{"formula": "MgAuIn", "sg": "P6̄2m", "case": "neutral point defect Hᵢ, pure-element reservoirs, 27-atom supercell", "xc": "OFR2", "remark": "doubtful: it includes the strain energy of another functional's geometry", "formation energy [eV]": 0.57}